Ba2AsI [R-3m] by Boltzmann equation in r2SCAN+rVV10 -> share of the lattice thermal conductivity that is tunnelling between modes at 300 K by the Boltzmann equation in r2SCAN 3.00 %, ratio of the best direction's lattice thermal conductivity to the worst's at 300 K by the Boltzmann equation in r2SCAN 1.49, lattice thermal conductivity in its worst direction at 300 K by the Boltzmann equation in r2SCAN 1.55 W/(m K), mean width of the phonons, as a share of their frequency, at 300 K by the Boltzmann equation in r2SCAN 1.50 %, mean lattice thermal conductivity in r2SCAN with dispersion forces at 300 K 2.1 W/(m K)
TiGeO4 [I4_1md], temperature: 300, grain: 20 by r2SCAN meta-GGA -> lattice thermal conductivity in its best direction at 300 K by the Boltzmann equation in r2SCAN 7.77 W/(m K), mean lattice thermal conductivity with one isotope of each element at 300 K by the Boltzmann equation in r2SCAN 7.51 W/(m K), share of the heat-carrying phonons' scattering that is by four-phonon collisions at 300 K by the Boltzmann equation in r2SCAN 12.6 %, free path beyond which half of the heat is carried at 300 K by the Boltzmann equation in r2SCAN 8.1 nm, lattice thermal conductivity along a at 300 K by the Boltzmann equation in r2SCAN 7.77 W/(m K), lattice thermal conductivity along b at 300 K by the Boltzmann equation in r2SCAN 7.77 W/(m K)
AlFe4Si3 [P4/mmm], (100) surface, without spin polarization by r2SCAN meta-GGA -> surface energy 2.42 J/m²
germanium difluoride [P2_12_12_1] by r2SCAN meta-GGA -> bulk modulus 13 GPa
Ti8C5 [R-3m] by DFT (PBEsol) -> energy of formation -0.80 eV per atom
Y10Ge3Bi3 [P-62m] by r2SCAN meta-GGA -> shear modulus 42 GPa, Young's modulus 105 GPa
Bi4Sr8H2O [I4/mmm], gap: G0W0, wavelength: 248, period: 100, width: 30, height: 150 by Meep, on r2SCAN with the gap of G0W0@r2SCAN -> wire grid's extinction ratio at 248 nm 28.6 dB, wire grid's transmittance at 248 nm 45 %
wurtz-stannite MgCu2SiSe4 by an optimally tuned hybrid (PBE-based) -> tuned share of exact exchange at short range 26.8 %, spread of the Wannier function that it's tuned on 3.78 Å²
CdCu2GeSe2S2 [Pmn2_1] by r2SCAN meta-GGA -> computed band gap 0.58 eV
B20 RuGe [P2_13], (201) surface by r2SCAN meta-GGA -> surface energy 1.87 J/m²
SnPtYLi [F-43m] by the RPA on the volume (on r2SCAN's orbitals) -> volume by the RPA 18.46 Å³ per atom
Cu2ZrSc3 [Fd-3m] by r2SCAN+rVV10 -> energy of formation -0.17 eV per atom